Calculations on ZrPo (P6$_3$/mmc) (+1.5% strain along the [1-100] axis, no transverse cell relaxation) with DFT-r2SCAN yield a min. optical phonon freq. at Γ (imag. as negative) of 90.62 cm^-1.
With DFT (LDA), we obtain for Fe2PtB2 (P4/mbm) a min. optical phonon freq. at Γ (imag. as negative) of -38.46 cm^-1.